First-principles data

GaLa5Se4 [I4/m]; N12; average DOS within approximately ±0.4 eV of the Fermi level 0.667 states/eV per atom
Cu6MoO8 [Pm-3], neutral Mo-on-Cu antisite, 30-atom cell; r²SCAN (remark: doubtful: the cells may be in different spin or electronic states, so their differences needn't come from the stated change); average DOS within approximately ±0.4 eV of the Fermi level 0.217 states/eV per atom; degree of spin polarisation around EF -38.36 %; net spin magnetisation per cell 8.93 μB
Sn2RhLa6 [P31m], neutral Rh self-interstitial, 27-atom simulation cell; optPBE-vdW; average DOS within approximately ±0.4 eV of the Fermi level 1.056 states/eV per atom
Zr2RhNiCu2In2 [P-4m2]; HSE12s; average DOS within approximately ±0.4 eV of the Fermi level 0.454 states/eV per atom
TaSn2TiSe8 [C2/m], neutral vacant Se site (site 1 of 4), 24-atom simulation cell; optB88-vdW; average DOS within approximately ±0.4 eV of the Fermi level 0.397 states/eV per atom
Cu2Zr2GeSiP2 [P-4m2], neutral P on the Cu site (site 2 of 2), 32-atom simulation cell; GGA-PBEsol; average DOS within approximately ±0.4 eV of the Fermi level 0.278 states/eV per atom
Zn5Ag2Ni [I4/mmm], neutral vacant Zn site (12-fold site), 32-atom simulation cell; vdW-DF2; average DOS within approximately ±0.4 eV of the Fermi level 0.272 states/eV per atom
Cu4PdSr2Sb3 [P-4m2], neutral Pd on the Cu site (site 2 of 3), 30-atom simulation cell; GGA-PBEsol; average DOS within approximately ±0.4 eV of the Fermi level 0.330 states/eV per atom
Au3Sb2 [P21/c]; v2-sregTM; average DOS within approximately ±0.4 eV of the Fermi level 0.358 states/eV per atom
Sn2YCa [P4/mmm], La incorporated on the Y sublattice, with 25% lanthanum; PBEsol+D3(BJ); average DOS within approximately ±0.4 eV of the Fermi level 0.568 states/eV per atom
SrNb5O8 [P4/m], neutral O vacancy (site 1 of 2), 28-atom cell; r²SCAN; average DOS within approximately ±0.4 eV of the Fermi level 0.228 states/eV per atom
Al6Ga2N7P [P3m1]; HISS; average DOS within approximately ±0.4 eV of the Fermi level 0.036 states/eV per atom
NiMg2S4 [Imma]; v2-sregTM; average DOS within approximately ±0.4 eV of the Fermi level 0.479 states/eV per atom
Al3ZnMg3Ge2 [P31m], neutral Mg self-interstitial, 27-atom simulation cell; HSE; average DOS within approximately ±0.4 eV of the Fermi level 0.288 states/eV per atom
Ni2Ti2Zr3Hf [I4mm]; r²SCAN; average DOS within approximately ±0.4 eV of the Fermi level 1.052 states/eV per atom; enthalpy of mixing ΔH_mix from the P4/mmm end members Hf2TiNi and Zr2TiNi -0.020 meV/atom
Hf4FeIr3 [I4/mmm]; r²SCAN+rVV10; average DOS within approximately ±0.4 eV of the Fermi level 0.551 states/eV per atom; degree of spin polarisation around EF 20.22 %; maximum local spin moment 2.041 μB
Al2Zn2Ca [P4/nmm], Sn incorporated on the Zn sublattice (5-fold site), with 5% tin; rMS-RPBEl; average DOS within approximately ±0.4 eV of the Fermi level 0.326 states/eV per atom
Fe2Ce5B6 [R-3m], neutral N at an interstitial site, 52-atom simulation cell; HSE; average DOS within approximately ±0.4 eV of the Fermi level 0.500 states/eV per atom
Ta7Se12 [C2/m]; rVV10; average DOS within approximately ±0.4 eV of the Fermi level 0.545 states/eV per atom; polycrystalline shear modulus in the Voigt-Reuss-Hill approximation 30.44 GPa; E_VRH 78.29 GPa; Hill-averaged Poisson ratio 0.286
wolfram [Pm-3n]; rVV10; average DOS within approximately ±0.4 eV of the Fermi level 0.438 states/eV per atom
Al16Rh15Co [Fm-3m]; GGA-PBEsol; average DOS within approximately ±0.4 eV of the Fermi level 0.341 states/eV per atom
Al6PtNi3Ru2 [P4/mmm]; GGA-PBEsol; average DOS within approximately ±0.4 eV of the Fermi level 0.395 states/eV per atom
CoV2BaO8 [P-3]; GGA-PBEsol; average DOS within approximately ±0.4 eV of the Fermi level 0.358 states/eV per atom; degree of spin polarisation around EF -76.44 %; maximum local spin moment 0.695 μB
Nb5C4N [R-3m]; r²SCAN+rVV10; average DOS within approximately ±0.4 eV of the Fermi level 0.371 states/eV per atom